Simulation summary

Fe2Co4GaSi (iron cobalt gallium silicide) in P4/mmm, (100) slab / r2SCAN meta-GGA / γ_surf: 2.4 J/m^2
Mn-Ir-Pd compound Mn4IrPd3 in I4mm / r2SCAN meta-GGA / mean atomic volume: 15 A^3/atom
Y2CoTi2N5 in C2/m / r2SCAN meta-GGA / E_f: -1.5 eV atom⁻¹
2H-tungsten ditelluride in P63/mmc / AFQMC on cohesion (with the RPA's size correction) / AFQMC atomization energy per atom: 4.70 eV atom⁻¹ / proportion of the cohesion energy arising from correlation effects: 82 %
Mn3O4 (trimanganese tetraoxide) in Pbcm / r2SCAN+U / net spin moment: 0.0 μ_B/atom [expt.: Mn3O4 (body-centred tetragonal, I41/amd): saturation moment per atom 0.264 μB]
Ta3Mo3C (tantalum molybdenum carbide) in Cm / r2SCAN meta-GGA / E_f: -0.3 eV atom⁻¹
CuCd4O5 (copper cadmium oxide) in C2/m / r2SCAN+U (remark: the magnetic order is undecided) / largest local moment: 0.66 μB / saturation magnetisation μ_0M_s: 0.09 T / energy gain of the FM state over the most stable alternative spin configuration: 0.0 meV per magnetic atom
RbCuMnSe2 (rubidium copper manganese selenide) in I-4m2, (116) slab / r2SCAN meta-GGA / γ_surf: 0.4 J/m^2
SmTc2Si2 (samarium technetium silicide) in I4/mmm / r2SCAN meta-GGA (remark: 4f moments left out; the magnetic order is undecided) / net spin moment: 0.2 μ_B/atom
MnS (manganese(II) sulfide) in P-3m1 / r2SCAN+rVV10 / E_f: -1.1 eV atom⁻¹ [expt.: MnS (cubic): formation enthalpy -214.2 kJ/mol, or -1.11 eV/atom (298 K)]
CrLi2MnO5Sc in Cc / r2SCAN meta-GGA / largest local moment: 3.72 μB / saturation magnetisation μ_0M_s: 0.35 T / energy gain of the FM state over the most stable alternative spin configuration: -173 meV per magnetic atom
ScTi3O6 in P21/m / r2SCAN+U / mass density: 4.48 g/cc / energy above the convex hull of competing phases: -8 meV/atom